Computed values

At the r²SCAN+rVV10 level, atomic Cl adsorbed on GaN(0001), with H on three in four of the top Ga atoms (coverage 0.95 per nm²) (remark: a self-trapped state could be lower; the gap nearly closes, so it's sensitive to the cell and method; the slab has an unscreened polarization field; at best metastable, as a reacted form is lower in r2SCAN+rVV10) shows a shortest bond from adsorbate Cl to surface Ga of 2.16 Å.